* rhombohedral Y₂SiCl₂ (R3̄m): r²SCAN+D4 volume 26.5 Å³/atom
* orthorhombic SnVO₄ (Cmmm): HSE06 calculated least direct gap 2.92 eV
* tetragonal AgIn₅Te₈ (P4̄2m): r2SCAN bulk modulus 26 GPa
* orthorhombic La₂In₃Bi₃(111) (Pmmm): r²SCAN+rVV10 work function 3.65 eV
* CuCo2SiO5 (C2/m): r²SCAN+U density 4.61 g/cm³, energy above competing phases 26 meV/atom
* PrBiSe2 (R-3m): r²SCAN+rVV10 density 6.21 g/cm³, energy above competing phases 306 meV/atom, states at Fermi level 0.21 per eV per atom
* orthorhombic SrCuO₂: r2SCAN largest atomic moment 0.49 μB, magnetisation 0.00 T, lead of parallel spins over the best other order -88 meV per magnetic atom
* antifluorite dimagnesium carbide(111): r2SCAN surface energy 0.97 J/m2
* orthorhombic InAsO₃ (Pnma): r2SCAN formation energy -1.51 eV/atom
* AgO (P21/c): r2SCAN lattice thermal conductivity in its best direction at 300 K by the Boltzmann equation in r2SCAN 8.25 W/(m K), share of the lattice thermal conductivity in r2SCAN at 300 K that is left in grains of 50 nm 69.2 %
* Rb2CrO3 (C2/c): HSE06 (remark: without scattering by spins) lattice thermal conductivity along a at 300 K by the Boltzmann equation in HSE06 0.83 W/(m K), lattice thermal conductivity along b at 300 K by the Boltzmann equation in HSE06 0.68 W/(m K), lattice thermal conductivity along c at 300 K by the Boltzmann equation in HSE06 1.88 W/(m K), mean lattice thermal conductivity with one isotope of each element at 300 K by the Boltzmann equation in HSE06 1.13 W/(m K), lattice thermal conductivity in its best direction at 300 K by the Boltzmann equation in HSE06 1.88 W/(m K)
* orthorhombic NaGdTi₂O₆ (Pmn2₁): HSE06, on the structure from r²SCAN+U electronic permittivity 5.09
* orthorhombic Cs₂MgS₂ (Ibam): HSE06 calculated least direct gap 4.01 eV, density 3.47 g/cm³, energy above competing phases -40 meV/atom
* rhombohedral Mg₃TeO₆ (magnesium orthotellurate) (R3̄): r2SCAN lattice thermal conductivity in its best direction at 300 K by the Boltzmann equation in r2SCAN 8.42 W/(m K)
* monoclinic CaLaMgSbO₆ (Pc): r2SCAN density 5.68 g/cm³, cohesive energy 5.58 eV/atom
* Sc5Ti3N8 (R-3m): r2SCAN shear modulus 189 GPa, Young's modulus 450 GPa